Computed values

Compound & Space group & Case & Functional & Remark & Result \\
\hline
monoclinic HfO2 & P21/c & Te dopant on an O site (Te_O), oxygen site having 4 hafnium neighbours, mean distance 2.20 Å, excess of spin-up over spin-down worth 0 μB at charge +4 and 1 μB at charge +3 & DD-r²SCAN & it has rearranged away from the named sites; one charge is never the lowest (negative U); an unsure charge correction; such barriers missed their lab check, and real ones can be far lower & Marcus capture barrier (electron capture at charge +4) 0.46 eV \\
diamond cubic Si & Fd-3m & Ga on Si's site next to interstitial C, net spin 0 μB at charge +1 and 1 μB at charge 0, in a metastable form at charge 0 & DD-r²SCAN & it has rearranged away from the named sites; other motions may carry the capture; one vibration describes it poorly; from an extrapolated curve; such barriers missed their lab check, and real ones can be far lower & Marcus capture barrier (hole capture at charge 0) 0.09 eV \\
wurtzite GaN & P63mc & Ca on Ga's site next to a vacancy of N, net spin 0 μB at charge +2 and 1 μB at charge +1 & HISS & such barriers missed their lab check, and real ones can be far lower & Marcus capture barrier (electron capture at charge +2) 0.90 eV; classical capture barrier from the configuration-coordinate curves (hole capture at charge +1) 0.05 eV; Marcus capture barrier (hole capture at charge +1) 0.03 eV \\
β-Si3N4 & P63/m & Hg on Si's site, net spin 1 μB at charge -1 and 0 μB at charge -2 & DD-r²SCAN & such barriers missed their lab check, and real ones can be far lower & Marcus capture barrier (hole capture at charge -2) 0.83 eV \\